Simulation summary

Q: What does HSE06 give for the (11-20) surface plane of NiB4 in R-3m, rhombohedral (5.8 Å thick film)?
A: The calculated band-gap energy is 0.00 eV.

Q: What does HSE06 give for the (010) surface plane of CsK2Cl3 in Immm, orthorhombic (13.1 Å thick film)?
A: The electron affinity (EA) is 0.89 eV.

Q: What does HSE06 give for Sr3Mg3Ga8 in C2/m?
A: The DOS near E_F (about ±0.4 eV) is 0.248 states/eV per atom.

Task: estimate the PET-OMat-S+D3(BJ) (machine-learned potential) result for a substitutional indium impurity at the bismuth site (next to 2 S and 4 Te) in Bi2Sb4STe8 in P1, triclinic (1 out of 4).
Answer: substitutional energy -0.07 eV